{"compound": "aqueous oxidation of the Si-As bond of SiH2(OH)-AsH2 (a cluster model of arsenic-doped silicon) by HO2⁻", "system": "3 further explicit waters, etchant at 1 mol/L, multistep oxidation", "method": "B3LYP-D4/C-PCM", "remark": "this method missed its lab check", "Gibbs energy rise at 25 °C (between the two points that set ωB97M-V's barrier) [kJ/mol]": 41.3}
{"compound": "diffusion of V_Rh along the Σ3 (112) symmetric tilt grain boundary with a [1-10] tilt axis in CsCl-type RhAl", "method": "r2SCAN", "remark": "not checked against measurements", "segregation energy from the same defect in bulk RhAl (negative if bound) [eV]": -0.18}
{"compound": "gaseous RhI2", "system": "name: rhodium diiodide", "method": "r2SCAN-D4//ωB97X-D3(BJ)", "remark": "a ground state's spin is unsure", "electronic energy of the doublet relative to the quartet [eV]": 0.20}
{"compound": "substitutional Ge_(1−x)N_x (Fd-3m, x = 3.12%, [N] = 1.4×10²¹ cm⁻³)", "system": "periodic array of neutral dopants, at the undoped r2SCAN lattice, no spin-orbit coupling, conduction band edge taken at L", "method": "TASK on r2SCAN geometries", "remark": "not checked against measurements; one dopant per cell can't show mixed charge states", "number of free carriers per dopant in the host's bands": 0.00}
{"compound": "charge-compensated Be-doped tetragonal Hf0.5Zr0.5O2 (P42/nmc) with Be on 3.12% of cation sites and vacancies on 1.56% of O sites", "system": "clamped to the polar phase's (111) plane at +2% biaxial strain, in its own lowest orientation, one quasi-random Zr16Hf15BeO63 cell", "method": "r2SCAN+rVV10", "remark": "the tetragonal cell is distorted, and is tetragonal only on average", "mean Born effective charge of Be [e]": 2.01, "mean Born effective charge of Hf [e]": 5.19, "mean Born effective charge of Zr [e]": 5.29, "mean Born effective charge of O [e]": -2.61}
{"compound": "gaseous RhF2(OH)", "system": "name: difluoro(hydroxo)rhodium", "method": "ωB97M-V//ωB97X-D3(BJ)", "remark": "a ground state's spin is unsure", "change in the cation's energy on relaxing from the neutral's geometry [eV]": -0.35}
{"compound": "GaN", "system": "Au-on-Ga substitution, charge +1, 3 unpaired electrons, no free-carrier scattering, 1e20 defects/cm³, averaged over directions", "method": "PBEsol (partly with r2SCAN force constants) + T-matrix and Boltzmann transport", "remark": "the same calculation in r2SCAN missed its lab check on dopants that give free carriers; the defect's scattering is probably a little low; leaves out scattering by the defect's spin or reorientation; from a small supercell, whose images affect the defect strongly", "lattice thermal conductivity at 300 K (free paths limited by boundaries to 20 nm) [W/(m K)]": 15.9, "lattice thermal conductivity at 300 K (free paths limited by boundaries to 100 nm) [W/(m K)]": 33.2, "lattice thermal conductivity at 300 K (free paths limited by boundaries to 1000 nm) [W/(m K)]": 53.9}
{"compound": "α-cristobalite SiO2(101) with 4.9 single silanols per nm²", "system": "reaction O-H* + SiMe3(OMe) → O-SiMe2(OMe)* + CH4 (first ligand exchange), 1.63 nm² cell", "method": "r2SCAN+rVV10", "Bader charge of the reacting O atom at the transition state [e]": -1.57, "Bader charge of the reacting H atom at the transition state [e]": 0.45, "Bader charge of the reacting Si atom at the transition state [e]": 3.06, "Bader charge of the reacting C atom at the transition state [e]": -0.65}
{"compound": "zincblende Al0.83Sc0.17N with 33.3% Ga cation substitution", "system": "stress-free, one quasi-random Al24Ga16Sc8N48 cell", "method": "r2SCAN+rVV10", "effective coordination number of N": 3.9, "mean bond length of N [Å]": 1.937}
{"compound": "Ge", "system": "substitutional Nb impurity, net spin 1 μB at charge 0 and 2 μB at charge -1", "method": "DD-r2SCAN", "remark": "such values missed their lab check", "relaxation energy (charge 0, from the geometry of charge -1) [eV]": 0.03, "Huang Rhys factor (charge 0, from the geometry of charge -1)": 1.9, "effective phonon energy (charge 0, along the 0/-1 configuration coordinate) [meV]": 16, "relaxation energy (charge -1, from the geometry of charge 0) [eV]": 0.03, "Huang Rhys factor (charge -1, from the geometry of charge 0)": 1.9, "effective phonon energy (charge -1, along the 0/-1 configuration coordinate) [meV]": 16}
{"compound": "the aqueous reaction HOOCCOOH + Zn(OH)(OZn(OH)(H2O)2)(H2O)2 → Zn(OH)(OC(O)(C(O)(OH)))(H2O)2 + Zn(OH)2(H2O)2", "system": "undissociated molecules at 1 mol/L in pure water, no explicit solvent", "method": "DLPNO-CCSD(T)/CBS//B3LYP-D4 plus ωB97M-V/SMD solvation", "remark": "checked against only a few measurements", "Gibbs energy of reaction at 25 °C [kJ/mol]": -22.1}
{"compound": "amorphous HfO2 and amorphous SiO2 between TiN(001) electrodes with 1.7 more O per nm²", "system": "O atom (bonded to 1 Si at 1.59 Å and 1 Ti at 1.85 Å with an angle of 157°; 2.0 Å into the amorphous SiO2 from the electrode's outer plane) in a stack", "method": "PBEsol ΔSCF on r2SCAN geometries", "remark": "atoms' shifts narrowly missed their lab check; one small model of the interface; the shift's zero is unsure by a few tenths of an eV; includes this model's interface dipole", "core-level O 1s binding-energy shift (relative to the mean line 3 to 5.5 Å from the metal in the amorphous HfO2) [eV]": -0.75, "initial-state part of the O 1s shift (relative to the mean line 3 to 5.5 Å from the metal in the amorphous HfO2) [eV]": -0.88, "final-state (screening) part of the O 1s shift (relative to the mean line 3 to 5.5 Å from the metal in the amorphous HfO2) [eV]": 0.13}
{"compound": "4H-SiC", "system": "Ga-on-C substitution, 4H polytype, hexagonal (h) C site, charge -1, no free-carrier scattering, 1e20 defects/cm³, 300 K, relaxation-time approximation", "method": "HSE06 (partly with r2SCAN force constants) + T-matrix and Boltzmann transport", "remark": "the same calculation in r2SCAN missed its lab check on dopants that give free carriers; the defect's scattering is probably a little low", "phonon frequency (below which 50% of the heat is carried) [THz]": 2.4, "phonon mean free path (below which 50% of the heat is carried) [nm]": 1700}
{"compound": "PF2 adsorbed on the (110) facet of Mo3Si with Si as the terminating layer", "method": "optB88-vdW//rev-vdW-DF2", "remark": "the same calculation in rev-vdW-DF2 missed its lab check", "formation energy (against HF(g), PH3(g) and H2(g)) [eV]": -1.84}
{"compound": "aqueous half-reaction [VO(OH)2(H2O)2] + H2O + H⁺ + e⁻ ⇌ [V(OH)3(H2O)3]", "method": "r2SCAN-D4/SMD//B3LYP-D4 with no outer waters", "remark": "the same calculation in ωB97M-V/SMD missed its lab check; the method's mean absolute error on like measurements is 0.26 V", "standard reduction potential vs SHE [V]": -0.30}
{"compound": "m-HfO2", "system": "Fe-on-Hf substitution, in its lowest form at each charge", "method": "r2SCAN", "remark": "the spin is unsure; not checked against measurements", "relaxation volume (charge 0) [Å³]": -2.9}
{"compound": "4H polytype of SiC (P6₃mc) in which bismuth occupies 1.56% of the silicon sites (7.6×10²⁰ dopants per cm³)", "system": "periodic array of neutral dopants, site beside 4 C (quasi-cubic), at the undoped r2SCAN lattice, site symmetry 3m, no spin-orbit coupling", "method": "LAK on r2SCAN geometries", "remark": "not checked against measurements; another form is close in energy, and other methods may prefer it", "calculated change in the band gap on doping (between the host-like band edges) [eV]": -0.019}
{"compound": "OH-terminated α-Al2O3(0001) with a bridging-OH coverage of 15.3 per nm²", "system": "reaction O-H* + O-SiCl3* → (O)2SiCl2* + HCl (later ligand exchange; following O-H* + SiCl4 → O-SiCl3* + HCl; the grafted Si is bonded to one O of the surface), 1.37 nm² cell", "method": "RPBE//r2SCAN+rVV10", "remark": "not checked against measurements", "reaction energy (to the separated products) [eV]": 0.50, "reaction energy (to the separated products, at the best site found) [eV]": 0.25, "reaction energy (to the adsorbed products, before desorption) [eV]": 0.43, "desorption energy of the gaseous product [eV]": 0.07}
{"compound": "charge-compensated Zn-doped tetragonal Hf0.5Zr0.5O2 (P42/nmc) with Zn on 3.12% of cation sites and vacancies on 1.56% of O sites", "system": "stress-free, one quasi-random Zr16Hf15ZnO63 cell", "method": "PBEsol", "remark": "not checked against measurements", "shortest edge of the pseudocubic cell [Å]": 5.062, "middle edge of the pseudocubic cell [Å]": 5.063, "longest edge of the pseudocubic cell [Å]": 5.169}
{"compound": "EtCOOH adsorbed on Ru(0001), with a full layer of H in fcc hollows", "system": "coverage 0.99 per nm², intact", "method": "r2SCAN+rVV10", "remark": "not checked against measurements", "adsorption energy (negative if bound) [eV]": -0.47}
{"compound": "wz-GaN with a cation-site Er concentration of 8.33%", "system": "stress-free, one quasi-random Ga44Er4N48 cell", "method": "r2SCAN+rVV10", "remark": "not checked against measurements", "static permittivity perpendicular to c (at fixed strain)": 9.97, "static permittivity along c (at fixed strain)": 11.35}
{"compound": "Si", "system": "N–vacancy pair, charge 0, spin 1/2, about Cs symmetry, nucleus: Si with 4 Si at 2.36 Å, 3.8 Å from the atom with the most spin", "method": "r2SCAN on HSE06 geometries", "remark": "the isotropic part lacks core polarization", "isotropic ²⁹Si hyperfine coupling a [MHz]": -29.0, "axial ²⁹Si hyperfine coupling b (A∥ = a + 2b) [MHz]": -4.75}
{"compound": "amorphous 4:2:3 indium-gallium-zinc oxide", "system": "Zn atom (bonded to 5 O; 3.99 Å from the defect) at interstitial H (charge -1; as a hydroxyl; nearest metals Ga at 2.4 Å, Zn at 2.6 Å, Zn at 2.8 Å, In at 2.9 Å and Ga at 3.0 Å)", "method": "LAK on r2SCAN geometries", "remark": "such values missed their lab check; a learned potential made the glass; metals trap two of the electrons, and in HSE06 such forms are almost never as stable as charge +1", "quadrupole coupling C_Q of ⁶⁷Zn [MHz]": 19.1}
{"compound": "the aqueous cleavage of the Si-Si bond of Si(OH)3-SiH3 (a cluster model of silicon) by F⁻", "system": "3 further explicit waters, etchant at 1 mol/L, associative path", "method": "r2SCAN-D4/SMD//B3LYP-D4", "remark": "this method missed its lab check; the change with temperature is unreliable", "log10 of the Eyring rate per bond in s⁻¹ (80 °C, 1 mol/L of etchant)": 4.3}